| Formula | Space group | System | Functional | Remark | Result |
|---|---|---|---|---|---|
| Cs3RbAg2P2 | Pm | - | HSE06 | - | calculated widest gap near the Fermi level 1.613 eV; calculated gap between filled and empty levels 1.613 eV |
| cubic TiV2Ir (110) surface | #216 | 6.4 Å slab | PBEsol | - | work function 4.58 eV |
| trigonal ordered In0.25Al0.75P0.625As0.375 | #156 | neutral In antisite on the P site (site 5 of 5), supercell of 48 atoms | RS-DDH | doubtful: the moment doesn't fit the electron count, so bands are partly filled on this k-mesh | calculated widest gap near the Fermi level 0.739 eV; calculated gap between filled and empty levels 0.000 eV; net spin moment of the cell 1 μB; largest spin moment on one atom 0.133 μB |
| trigonal InGa5Sb6 | #156 | - | PBE0 | - | calculated widest gap near the Fermi level 1.045 eV; calculated gap between filled and empty levels 1.045 eV |
| tetragonal ordered Mg0.125Cd0.125Zn0.75Se | #115 | neutral Se vacancy defect (next to 1 Cd and 3 Zn), supercell of 32 atoms | B3PW91 | - | calculated widest gap near the Fermi level 2.732 eV; calculated gap between filled and empty levels 2.732 eV |
| MgHg4Te5 | Cm | Bi substituting for Te (site 5 of 5), 1 in 15 | MS1 | - | calculated gap between filled and empty levels 0.000 eV |
| monoclinic BaCuBiSe3 (010) surface | #11 | 8.3 Å slab | HSE06 | - | calculated smallest direct gap 1.864 eV |
| trigonal SrMnTeO6 | #149 | neutral native Sr interstitial, supercell of 27 atoms | LDA+U | - | net spin moment of the cell 11 μB; largest spin moment on one atom 3.787 μB |
| GeAs2Te4 | R-3m | sheet, 1 layer | r2SCAN+rVV10 | - | ionization energy 4.83 eV |
| monoclinic HfSnS4 | #12 | Ti dopant on a Sn site, 1 in every 6 substituted | PET-OMat-S+D3(BJ) (machine-learned potential) | - | substitution energy -2.53 eV |
| MnAlTe4 | P2/m | sheet, 2 layers | LDA (VWN) | - | spin polarisation near the Fermi level 5.70 %; largest spin moment on one atom 3.009 μB |
| strontium fluorotitanate (SrTiF6) | - | (110)-oriented film, ca. 9 Å thick, in the ordered crystal's own setting, outermost F sites occupied by Cl | HSE06 | - | calculated smallest direct gap 1.821 eV |
| rhombohedral AISe (AgInSe2) | #166 | Hg dopant on an Ag site, 1 in every 7 substituted | optB88-vdW | - | density of states within about 0.4 eV of the Fermi level 0.327 states/eV per atom |
| tetragonal NaTlCl4 | #88 | - | PBEsol | - | energy of formation -1.09 eV/atom |
| triclinic BeAg2SiTeSe3 | #1 | - | PBEsol | - | Poisson's ratio (Hill average) 0.353; longitudinal speed of sound in a polycrystal 3.970 km/s; transverse speed of sound in a polycrystal 1.892 km/s; elastic Debye temperature 222.7 K |
| orthorhombic Sr2MgSb2 | #36 | - | HSEsol | - | calculated band gap 1.35 eV |